Computed values

| crystal | space group | case | functional | remark | result |
|---|---|---|---|---|---|
| NiCuSb2 (nickel copper antimonide) | P-3m1, No. 164 | (10-10)-oriented surface, film thickness 7.0 Å | DFT-r2SCAN | - | work function φ 4.82 eV |
| BaCuF4 | Cmc21 | neutral Ba vacancy, 24-atom cell, from the pure elements | DFT-PBEsol | doubtful | ΔEf 9.25 eV |